Calculated properties

formula; system; theory; remark; result
low-cristobalite SiO2(101) (single-silanol coverage: 4.9 nm⁻²); "band of the bend of OH bonded to Hf and Si (the higher in wavenumber of 2 such; one mode per cell) at the reacting site after the step Ta-O-H* + HfCl4 → Ta-O-HfCl3* + HCl (earlier: TaCl5 binds at O-H and loses Cl as HCl, then H2O replaces the grafted group's Cl with OH, releasing HCl (four times)), simulation cell of 1.6 nm²"; GGA-PBEsol; "not checked against measurements; the product may have lower forms; rough, from few k-points"; I_IR per cell (in-plane, x + y) 30 km/mol
adsorbate-free Si(001)-(2x1); band of the antisymmetric deformation of CH3 bonded to Ge (2 modes per cell) at the reacting site after the step GeH3CH3(g) → GeH2CH3* + H* (at the two atoms of one dimer (bare Si and bare Si)), simulation cell of 2.4 nm²; rev-vdW-DF2; "not checked against measurements; the product may have lower forms"; integrated IR absorption intensity per cell, polarised along the surface normal 4.0 km/mol
bare Ge(100), with buckled dimers (p(2×2)); "band of the antisymmetric N-C stretch of CH3 bonded to N (mixed with the rock of CH3 bonded to N; the lower in wavenumber of 2 such; one mode per cell) at the reacting site after the step Hf(NMe2)4 → Hf(NMe2)3* + NMe2*, 1.3 nm² cell"; rev-vdW-DF2; "not checked against measurements; the product may have lower forms"; integrated IR absorption intensity per cell, polarised along the surface normal 1.1 km/mol
hydroxylated monoclinic HfO2(-111), with 2.3 terminal OH and 2.3 bridging OH per nm²; "band of the bend of OH bonded to two Hf (the higher in wavenumber of 2 such; one mode per cell) at the reacting site before the step O-H* + Ru(EtCp)(dmpd) → O-Ru(EtCp)* + Hdmpd (dmpd = 2,4-dimethylpentadienyl), 1.3 nm² cell"; r2SCAN+rVV10; not checked against measurements; integrated IR absorption intensity per cell, polarised along the surface normal 0.4 km/mol
β-Si3N4(0001) (NH2: 6.0 nm⁻², NH: 6.0 nm⁻²); "band of the Mo-C stretch of C bonded to Mo and O (mixed with the torsion of NH2 bonded to Si; the lower in wavenumber of 2 such; one mode per cell) at the reacting site after the step Mo(CO)6 → Mo(CO)5* + CO, simulation cell of 1.5 nm²"; r2SCAN+rVV10; "not checked against measurements; the product may have lower forms; less sure, as it couples to atoms that were held"; integrated IR absorption intensity per cell, polarised along the surface normal 0.0 km/mol
a-InGaZnO4 with 6.9 surface OH sites per nm²; "band of the bend of OH bonded to Ga (the higher in wavenumber of 2 such; one mode per cell) at the reacting site before the step O-HfCl3* + H2O → O-HfCl2(OH)* + HCl (earlier: HfCl4 binds at O-H and loses Cl as HCl), simulation cell of 1.2 nm²"; GGA-PBEsol; "not checked against measurements; one small patch, and a learned potential made the glass; other bonds also changed, which the equation doesn't show; rough, from few k-points"; I_IR per cell (in-plane, x + y) 110 km/mol
Ru(0001), with a quarter layer of O in hcp hollows (2×2); "band of the Hf-N stretch of N bonded to two C and Hf (mixed with the torsion of CH3 bonded to N; the lower in wavenumber of 2 such; one mode per cell) at the reacting site after the step Hf(NMe2)4 → Hf(NMe2)3* + NMe2*, 1.0 nm² cell"; r2SCAN+rVV10; "not checked against measurements; the product may have lower forms"; integrated IR absorption intensity per cell, polarised along the surface normal 1.3 km/mol
bare α-Al2O3(0001); "band of the Si-O stretch of O bonded to three Al and Si (mixed with the symmetric Al-O stretch of O bonded to three Al and Si; one mode per cell) at the reacting site after the step SiMe3Cl → SiMe3* + Cl*, 1.4 nm² cell"; rev-vdW-DF2; "not checked against measurements; other bonds also changed, which the equation doesn't show; the product may have lower forms"; integrated IR absorption intensity per cell, polarised along the surface normal 49 km/mol